First-principles data

gas-phase dissociative ionization e⁻ + SnF4(NCMe) → SnF3(NCMe) + F⁺ + 2 e⁻, NCMe: acetonitrile by PBE0-D3(BJ)//ωB97X-D3(BJ) (remark: not checked against measurements) => thermochemical threshold energy at 0 K 22.04 eV
a-In-Ga-Zn-O (In:Ga:Zn = 2:1:1) containing an H_i defect, E_F at the CBM, referenced to ½H₂ by DFT (r2SCAN) (remark: a learned potential made the glass; not checked against measurements) => standard deviation over sites of the formation energy (charge +1) 0.23 eV, standard deviation over sites of the formation energy (charge -1, counting only the hydride at -1) 0.22 eV
dissociation of adsorbed CH₂OH into adsorbed HCHO and an adsorbed H atom on Ni-terminated δ-Ni₂Si(100) (axes b < a < c) by optB88-vdW//rev-vdW-DF2 (remark: the same calculation in rev-vdW-DF2 missed its lab check) => activation barrier from the adsorbed reactant 0.80 eV
Si(OEt)4 adsorbed on Si(110), with one H on each top Si atom, coverage 0.80 per nm², intact by RPBE-D3//r2SCAN+rVV10 (remark: not checked against measurements) => adsorption energy (negative if bound) -0.59 eV
Ge-substituted Pca2₁ ZrO₂, 6.25% of cation sites, (111)-oriented film, ε = 0% (biaxial), one Zr₃₀Ge₂O₆₄ special quasirandom structure, monodomain, x1 along the long cell axis, x3 along P referenced to fluorite by DFT-LDA (remark: not checked against measurements) => piezoelectric constant e33 -2.06 C/m², piezoelectric constant e31 -1.73 C/m², piezoelectric constant e32 -2.06 C/m², piezoelectric constant e15 -0.27 C/m², piezoelectric constant e24 0.96 C/m²
bare W(110) surface versus an amorphous Si₃N₄ surface with 4.3 NH₂ per nm² and 4.3 NH per nm², initial uptake of Mo(CO)6 after the inhibitor 2,2,6,6-tetramethyl-3,5-heptanedione (enol) (100 Pa; a layer with a one-molecule gap in each cell wherever it stays), p_precursor = 10 Pa by transition-state theory on r2SCAN+rVV10 (no better than guessing on published processes) (remark: this method missed its lab check on sticking probabilities; first steps on ideal surfaces, not a film's selectivity; one patch of a glass that a learned potential made; the slab has a lower form; this approach missed its lab check on selectivity; uptake on W(110) may be too high) => log10 of the uptake rate on W(110) over that on Si3N4 (150 °C) 11.8, log10 of the uptake rate on W(110) over that on Si3N4 (250 °C) 10.3, log10 of the uptake rate on W(110) over that on Si3N4 (350 °C) 9.3
interstitial O in amorphous In-Ga-Zn oxide (In:Ga:Zn = 10:1:1), at a site where it rests at charge 0 as a peroxide ion, with O bonded to In at 2.09 Å, In at 2.24 Å, and O bonded to Zn at 2.06 Å, In at 2.14 Å by HSE06 (relaxed in HSE06) (remark: a learned potential made the glass; not checked against measurements, and a related check on crystals missed; one site in one model; a lower form of another sort isn't counted) => effective correlation energy U -1.00 eV
gaseous TiH(NHMe)3, name: hydridotris(methylamido)titanium by ωB97M-V//ωB97X-D3(BJ) (remark: not checked against measurements) => vertical ionization energy 8.68 eV, adiabatic ionization energy (the cation is rearranged) 6.19 eV, adiabatic electron affinity 0.47 eV, anion vertical detachment energy 1.04 eV
MgAg₂Zn (Fm3̄m) by PBEsol + Boltzmann transport (remark: the same calculation in r2SCAN missed its lab check) => phonon-limited resistivity at 295 K 4.69 μΩ cm, phonon-limited resistivity at 373 K 5.99 μΩ cm, phonon-limited resistivity at 673 K 10.9 μΩ cm
gas-phase reaction ZrCl3(OCH2CF3) → ZrCl3 + OCH2CF3 by ωB97M(2)//PBE0-D3(BJ) (remark: not checked against measurements) => bond dissociation enthalpy at 298 K 487.3 kJ/mol
the gas-phase dissociation SiH2FCl → SiHFCl + H by CCSD(T)//ωB97X-D3(BJ) (remark: not checked against measurements) => bond dissociation energy at 0 K 4.02 eV
interstitial oxygen in amorphous gallium zinc oxide (Ga:Zn = 5:1), at a site where it rests at charge 0 as a peroxide ion, with O bonded to Ga at 1.82 Å, and O bonded to Zn at 1.92 Å, Ga at 1.92 Å by hybrid DFT (HSE06) (remark: a learned potential made the glass; not checked against measurements, and a related check on crystals missed; one site in one model) => transition level above valence band (0/-2) 1.76 eV
initially clean TiN(100) with 2.8 nm⁻² N exchanged for O, 0.71 nm² slab cell by r2SCAN+rVV10 (remark: from a provisional projection) => mean O-Ti ICOHP (added O bonded to 5 Ti) -2.35 eV, mean O-Ti bond order ICOBI (added O bonded to 5 Ti) 0.32
gas-phase reaction AlH(CH3)F → Al(CH2)F + H2 by rev-vdW-DF2//PBE0-D3(BJ) (remark: not checked against measurements) => reaction enthalpy at 298 K 280.1 kJ/mol
the reaction Si3H8* → SiH3SiH2* + SiH3* on Si-terminated tetragonal MoSi2(112) precovered with 16.9 Si per nm², 1.24 nm² cell by RPBE//rev-vdW-DF2 (remark: the layer has a lower arrangement that the search missed; the surface itself rearranges; counts from the reactant's rearranged layer) => energy of the transition state relative to the gas-phase reactant 1.27 eV, energy of the transition state less that on the clean surface, both relative to the gas 0.24 eV
TiF₄/RuAl(110), clean surface, undissociated, 1.00 molecules/nm² by vdW-DF2 (remark: the same calculation in r2SCAN+rVV10 missed its lab check) => adsorption energy (negative if bound) -1.08 eV